Computed values

[transition-state theory on RPBE//r2SCAN+rVV10] α-cristobalite SiO2(101) with 4.9 single silanols per nm², etch step (*O)3Si(CH3) + HF(g) → (*O)3SiF + CH4(g) (HF replacing CH3), 1.63 nm² cell (remark: r2SCAN+rVV10 missed its lab check on barriers): log₁₀ of the barrier-crossing rate (s⁻¹ per free site) from the gas phase at 25 °C and 1 Torr = -29.0, log₁₀ of the barrier-crossing rate (s⁻¹ per free site) from the gas phase at 250 °C and 1 Torr = -15.6, log₁₀ of the barrier-crossing rate (s⁻¹ per free site) from the gas phase at 600 °C and 1 Torr = -8.4, log₁₀[k(25 °C)/s⁻¹] for reaction from the adsorbed complex = -22.9, log₁₀[k(250 °C)/s⁻¹] for reaction from the adsorbed complex = -7.7